Calculated properties

crystal	system	functional	remark	result
gaseous FeS⁻	sextet, anion of: iron monosulfide	r2SCAN-D4//ωB97X-D3(BJ)	the quartet is spin-contaminated, so the true gap may differ much; a ground state's spin is unsure	Eel(quartet) − Eel(sextet) 0.12 eV
clean a-Al2O3 slab	O atom (bonded to O and Al of the surface) of adsorbed atomic O, surface concentration Γ = 0.90 nm⁻²	HSE06 ΔSCF on r2SCAN+rVV10 geometries	not checked against measurements; one small patch, and a learned potential made the glass; less sure, as electrons probably drifted into a level that the hole pulls down	O 1s CLS relative to O coordinated to 2 H in an isolated H2O molecule -2.42 eV